1. Rh3TlAl2 (space group P4/mmm): PBEsol shear modulus G 68 GPa, E-modulus 181 GPa
2. KMo2O4 (space group P-1): r2SCAN shear modulus G 32 GPa, E-modulus 87 GPa
3. RuSbI (space group P213): r²SCAN+rVV10 shear modulus G 70 GPa, E-modulus 171 GPa
4. NiPtO3 (space group P21/c): r²SCAN+U average volume per atom 10 Å³/atom
5. Li13Zn11N12 (space group P1): r2SCAN average volume per atom 10 Å³/atom
6. Li6CdGe3Te2Se4S4 (space group P1): HSE06 theoretical minimum direct energy gap 2.17 eV, theoretical band gap in the presence of spin-orbit coupling 2.01 eV
7. Ni2Pt3Si3 (space group Pbam): r2SCAN density 12.01 g cm⁻³, E_hull (compound itself excluded from the hull) 225 meV/atom, atomization energy per atom 5.48 eV/atom, total DOS at the Fermi energy 0.39 per eV per atom
8. KCu6O8 (space group Pmmm): r2SCAN (remark: the magnetic order is undecided) net magnetic moment μ 0.0 μ_B/atom
9. AgIn(CO3)2(0001) surface (space group R-3): r²SCAN+rVV10 ionization potential (IP) 5.4 eV
10. Cs4NaSnWO3F9 (space group P21/m): HSE06 theoretical band gap E_g 5.3 eV
11. Pt2B (space group P63/mmc): r2SCAN density 17.41 g cm⁻³, E_hull (compound itself excluded from the hull) 65 meV/atom, atomization energy per atom 6.07 eV/atom, total DOS at the Fermi energy 0.62 per eV per atom
12. Nb4SiN5 (space group P3m1): a learned potential, on a structure that the potential relaxed and DFT didn't MLIP-relaxed volume (no DFT relaxation) 10.78 Å³/atom, energy of formation ΔE_f from a machine-learned interatomic potential at the geometry optimized with that potential rather than DFT -1.082 eV/atom, ΔE_MLIP vs. competing phases (MLIP-relaxed, not DFT-relaxed) 171 meV/atom